Computed values

DFT (r2SCAN) gives Nd5Sb3 in P6_3/mcm, #193 a phonon-limited resistivity at 300 K along the best direction in r2SCAN of 39.73 μΩ cm. DFT (r2SCAN) gives AuCdSn in F-43m a phonon-limited resistivity at 300 K along the best direction in r2SCAN of 9.06 μΩ cm. DFT (r2SCAN) predicts that Hf4GeN3 in P6_3/mmc, #194 has a phonon-limited resistivity at 300 K along the best direction in r2SCAN of 31.79 μΩ cm. DFT (r2SCAN) predicts that MgAg3 in I4/mmm, #139 has a phonon-limited resistivity at 300 K along the best direction in r2SCAN of 2.82 μΩ cm. DFT (r2SCAN) gives Zr4NbC5 in I4/mmm, #139 a phonon-limited resistivity at 300 K along the best direction in r2SCAN of 22.16 μΩ cm. DFT (r2SCAN) gives Pt5Ge2 in C2/c, #15 a phonon-limited resistivity at 300 K along the best direction in r2SCAN of 31.28 μΩ cm. DFT (r2SCAN) gives SrCaZn3 in Cmcm, #63 a phonon-limited resistivity at 300 K along the best direction in r2SCAN of 20.64 μΩ cm, a ratio of the highest to the lowest resistivity by direction in r2SCAN of 1.87, a phonon-limited resistivity at 77 K by Ziman's formula in r2SCAN of 5.75 μΩ cm, a rise of the phonon-limited resistivity with temperature at 300 K in r2SCAN of 0.346 % per K, a Drude lifetime of the electrons at 300 K in r2SCAN of 8.4 fs and a plasma energy in r2SCAN of 4.54 eV. DFT (r2SCAN) predicts that Hf2Ge in I4/mcm, #140 has a phonon-limited resistivity at 300 K along the best direction in r2SCAN of 13.51 μΩ cm. DFT (r2SCAN) predicts that HfMoN in P4/nmm has a phonon-limited resistivity at 300 K along the best direction in r2SCAN of 14.37 μΩ cm, a ratio of the highest to the lowest resistivity by direction in r2SCAN of 1.32, a phonon-limited resistivity at 77 K by Ziman's formula in r2SCAN of 1.72 μΩ cm, a rise of the phonon-limited resistivity with temperature at 300 K in r2SCAN of 0.412 % per K, a Drude lifetime of the electrons at 300 K in r2SCAN of 12.5 fs and a plasma energy in r2SCAN of 5.00 eV. DFT (r2SCAN) gives Ho2Pt8B in Pm a phonon-limited resistivity at 300 K along the best direction in r2SCAN of 40.82 μΩ cm, a ratio of the highest to the lowest resistivity by direction in r2SCAN of 2.07, a phonon-limited resistivity at 77 K by Ziman's formula in r2SCAN of 11.82 μΩ cm, a rise of the phonon-limited resistivity with temperature at 300 K in r2SCAN of 0.350 % per K, a Drude lifetime of the electrons at 300 K in r2SCAN of 9.1 fs and a plasma energy in r2SCAN of 3.08 eV. DFT (r2SCAN) predicts that RhPt3Sb8 in P2/m, #10 has a phonon-limited resistivity at 300 K along the best direction in r2SCAN of 18.83 μΩ cm. DFT (r2SCAN) predicts that V2GeC MAX phase has a phonon-limited resistivity at 300 K along the best direction in r2SCAN of 28.13 μΩ cm, a ratio of the highest to the lowest resistivity by direction in r2SCAN of 1.10, a phonon-limited resistivity at 77 K by Ziman's formula in r2SCAN of 2.34 μΩ cm, a rise of the phonon-limited resistivity with temperature at 300 K in r2SCAN of 0.449 % per K, a Drude lifetime of the electrons at 300 K in r2SCAN of 9.7 fs and a plasma energy in r2SCAN of 4.17 eV. DFT (r2SCAN) gives Lu3Ni6Al2 in Im-3m, #229 a phonon-limited resistivity at 300 K along the best direction in r2SCAN of 41.81 μΩ cm. DFT (r2SCAN) gives HfZrC in Imma, #74 a phonon-limited resistivity at 300 K along the best direction in r2SCAN of 22.73 μΩ cm, a ratio of the highest to the lowest resistivity by direction in r2SCAN of 1.40, a phonon-limited resistivity at 77 K by Ziman's formula in r2SCAN of 3.26 μΩ cm, a rise of the phonon-limited resistivity with temperature at 300 K in r2SCAN of 0.410 % per K, a Drude lifetime of the electrons at 300 K in r2SCAN of 22.5 fs and a plasma energy in r2SCAN of 2.88 eV. DFT (r2SCAN) gives SrCdIn in C2/m a phonon-limited resistivity at 300 K along the best direction in r2SCAN of 27.31 μΩ cm. DFT (r2SCAN) predicts that inverse perovskite Er3InN has a phonon-limited resistivity at 300 K along the best direction in r2SCAN of 23.73 μΩ cm, a ratio of the highest to the lowest resistivity by direction in r2SCAN of 1.00, a phonon-limited resistivity at 77 K by Ziman's formula in r2SCAN of 3.83 μΩ cm, a rise of the phonon-limited resistivity with temperature at 300 K in r2SCAN of 0.378 % per K, a Drude lifetime of the electrons at 300 K in r2SCAN of 18.6 fs and a plasma energy in r2SCAN of 3.33 eV.